First-principles data

compound	space group	case	theory	remark	residual electrical resistivity [micro-ohm cm]	specific residual resistivity of the defects ρ_0/c [μΩ cm per % of sites]
Ru	P63/mmc	randomly placed Pt atoms on Ru sites, 12.0 per 100 lattice sites, atoms at rest, averaged over directions	r²SCAN + Kubo-Greenwood on PBEsol geometries	-	15.9	1.3
TiSi2	Fddd	randomly placed Mo atoms on Ti sites, 6.2 per 100 lattice sites, or 19% of the Ti sites, atoms at rest, averaged over directions	PBEsol + Kubo-Greenwood	the extrapolation to zero broadening is over 20% unsure	49.1	7.9